[r2SCAN meta-GGA] Ni₃Pt [#59]: magnetization M = 0.7 μ_B/atom; vs experiment: Ni0.75Pt0.25 (alloy): saturation moment per atom = 0.44 μB
[r2SCAN meta-GGA] AgZnPS4 [Pna21]: bulk modulus K = 41 GPa
[r2SCAN meta-GGA] Pd₄CuAl₅ [#123]: stiffness matrix element C11 = 202 GPa, stiffness matrix element C12 = 145 GPa, stiffness matrix element C13 = 142 GPa, stiffness matrix element C33 = 215 GPa, stiffness matrix element C44 = 94.7 GPa, stiffness matrix element C66 = 93.7 GPa
[r2SCAN+U] CaLaFeTaO₆ [#7]: ⟨q_Bader⟩(Ca) = 1.61 e, ⟨q_Bader⟩(La) = 2.15 e, ⟨q_Bader⟩(Fe) = 1.48 e, ⟨q_Bader⟩(Ta) = 2.95 e, ⟨q_Bader⟩(O) = -1.37 e
[r2SCAN meta-GGA] Sc₆Ga₂Sn [#71]: electronic DOS at the Fermi energy = 0.84 per eV per atom
[r2SCAN meta-GGA] ordered Sr₀.₅Ca₀.₅Ag [#123]: interband ε_2 at 0.5 eV = 18, interband ε_2 at 0.75 eV = 5.4, interband ε_2 at 1 eV = 3.4, interband ε_2 at 1.25 eV = 3.5, interband ε_2 at 1.5 eV = 4.8, interband ε_2 at 2 eV = 9.3
[r2SCAN meta-GGA] BaMgSn₃ [#107]: ⟨q_Bader⟩(Ba) = 1.30 e, ⟨q_Bader⟩(Mg) = 1.43 e, ⟨q_Bader⟩(Sn) = -0.91 e
[r2SCAN+U] NiAu2InO6 [C2/c]: stiffness matrix element C44 = 33.3 GPa, stiffness matrix element C55 = 54.3 GPa, stiffness matrix element C66 = 89.7 GPa, stiffness matrix element C15 = 73.4 GPa, stiffness matrix element C25 = 10.6 GPa, stiffness matrix element C35 = 7.7 GPa